Calculated properties

Task: estimate the PBEsol result for rhodium (remark: doubtful).
Answer: C$_{12}$ 208.3 GPa, VRH Poisson's ratio 0.253 and longitudinal wave velocity of the polycrystalline aggregate 6.470 km s⁻¹
Measurements on Rh (Fm-3m) find a C12 of 194 GPa (fcc, 300 K), a Poisson's ratio of 0.26 (fcc, 293 K) and a longitudinal speed of sound of 6190 m/s, or 6.19 km/s.

Q: What does LDA give for a two-dimensional structure of nickel bromide?
A: The net magnetization is 0.67 μB per atom.